DFT results

In<sub>3</sub>GaPAs<sub>3</sub> [Cm, No. 8]
functional: PBEsol
unit-cell parameter a: 13.91 Å
lattice parameter b: 4.190 Å
cell parameter along the c axis: 7.263 Å
ρ<sub>calc</sub>: 5.334 g/cm³
average nearest-neighbor distance: 2.509 Å
β (conventional cell): 99.84 °

Ti<sub>3</sub>NbCu<sub>2</sub> [P4/mmm, No. 123], +1.2% biaxial strain in the (100) plane
functional: PBEsol
mean atomic volume: 15 Å^3/atom

MgZrTe2 [P63/mmc], at 1 GPa
functional: r2SCANh
calculated band gap E<sub>g</sub>: 0.7 eV

Tl<sub>2</sub>LiMnH<sub>6</sub> [P-3m1, No. 164]
functional: MS-B86bl
mean atomic volume: 14 Å^3/atom